When Zr2CoPd3Ge3 [Amm2] is calculated with GGA-PBEsol, the formation energy is -0.66 eV per atom. We ran optB88-vdW on La2SbO2 [I4/mmm] (on the lattice of Y2SbO2) and found that its density of states within about 0.2 eV of the Fermi level is 0.166 states/eV per atom. We ran HSE on CTi2 [P-3m1] and found that its volume is 13.1 Å³ per atom. When a two-dimensional structure of ordered SnSe0.5Te0.5 (+2% biaxial strain in its plane) is calculated with r²SCAN, the electron effective mass is 0.20 electron masses.